Calculated properties

Formula & System & Theory & Remark & Result \\
\hline
reduced-density amorphous InGaZnO4 (ρ = 5.53 g cm⁻³) & O atom (neighbours Ga at 1.86 Å (which has 4 O), Zn at 1.94 Å (4 O), In at 2.32 Å (6 O), In at 2.40 Å (6 O)), quenched, defect-free, sample ID 4, 1 eV broadening applied, energy calibrant: measured ZnO peak & r²SCAN with a full core hole & not checked against measurements; a learned potential made the glass & peak cross-section of the O K-edge absorption (1st of 3 peaks) 0.94 Mb; peak cross-section of the O K-edge absorption (2nd of 3 peaks) 1.05 Mb; peak cross-section of the O K-edge absorption (3rd of 3 peaks) 0.41 Mb \\
alpha-quartz silicon dioxide & boron-magnesium pair (B_Si–Mg_Si), charge -2, spin 1/2, about C1 symmetry, nucleus: O with 1 B at 1.45 Å and 1 Si at 1.59 Å, 2.3 Å from the atom with the most spin & DD-PBE0 on HSE06 geometries & - & isotropic ¹⁷O hyperfine coupling a -19.6 MHz; axial ¹⁷O hyperfine coupling b (A∥ = a + 2b) -7.75 MHz; quadrupole coupling eQVzz/h of ¹⁷O -6.02 MHz; net spin on the atom (in its Voronoi cell) 0.039 electrons \\